Calculated properties

SrYSi (space group P4/nmm, tetragonal), on the lattice of SrYGa | HISS+SOC | calculated electronic band gap 0.00 eV
SrAuSb (space group P-6m2, hexagonal), -1.6% uniaxial strain along [11-20] | PBEsol+D3(BJ) | calculated electronic band gap 0.00 eV
Mg2Hg2Se3Te (space group P3m1), -1% biaxial strain in the (0001) plane | AM05 (remark: doubtful: the gap is so narrow that the bands may be crossed or inverted) | calculated electronic band gap 0.04 eV
KRbCaZn2Se4 (space group Cm) | DD-RSH-CAM+SOC | calculated electronic band gap 3.48 eV
AlGeTe3 (space group P-31m) | rVV10 | calculated electronic band gap 0.65 eV
LiAgF2 (space group P63/mmc) | HSE | calculated electronic band gap 3.53 eV
ZrTe2 (space group R-3m), +1.2% uniaxial strain along [11-20] | HSEsol+SOC | calculated electronic band gap 0.00 eV
MoPd<sub>2</sub> (space group I4/mmm, tetragonal), on the lattice of TaPd2 | HSEsol | calculated electronic band gap 0.00 eV
ZnAl2Se4 (space group P-42m) | rSCAN | calculated electronic band gap 2.62 eV; vs observed: ZnAl2Se4 (I-4): band gap = 3.5 eV (single crystal, 298 K)
InB<sub>2</sub>P<sub>3</sub> (space group P3m1, trigonal) | HISS | calculated electronic band gap 0.00 eV
Au2HgSiTe4 (space group I-42m) | GGA-PBEsol | calculated electronic band gap 0.00 eV
CaMg2P2 (space group P-3m1) | B3PW91 | calculated electronic band gap 2.55 eV
Hg<sub>3</sub>BiClI<sub>2</sub> (space group Pm, monoclinic) | LDA+SOC (remark: doubtful: so small a gap may close between the k-points) | calculated electronic band gap 0.04 eV
IBr<sub>3</sub> (space group P-1, triclinic), at 1 GPa | HSE06+D3 | calculated electronic band gap 2.02 eV
MgCdZn<sub>2</sub>Se<sub>2</sub>S<sub>2</sub> (space group C2, monoclinic), -2.25% biaxial strain in the (001) plane | HSE | calculated electronic band gap 2.75 eV
MgCd<sub>3</sub>Se<sub>2</sub>Te<sub>2</sub> (space group Amm2, orthorhombic) | r²SCAN | calculated electronic band gap 1.28 eV